Computed values

NdNiO3 (space group Pnma)
functional: r²SCAN+U
remark: 4f moments left out
max. atomic moment: 1.42 μ_B
saturation magnetic polarisation J<sub>s</sub>: 0.21 T
magnitude of the spin polarisation P at the Fermi energy: 100 %
energy change from FM to the most stable non-FM ordering: 37 meV per magnetic atom
experiment: ordered moment = 2 μB (perovskite, for Nd, 0.2 K, large-moment Nd site)

Rb2MgCrF6 (space group Pmc21)
functional: r²SCAN+U
average volume per atom: 14.3 Å³/atom

cubic Cs<sub>2</sub>LiLuF<sub>6</sub> (space group Fm-3m)
functional: DFT (r2SCAN)
E<sub>form</sub>: -3.57 eV per atom

tetragonal terbium niobate (space group I4<sub>1</sub>/amd)
functional: DFT (r2SCAN)
E<sub>form</sub>: -3.36 eV per atom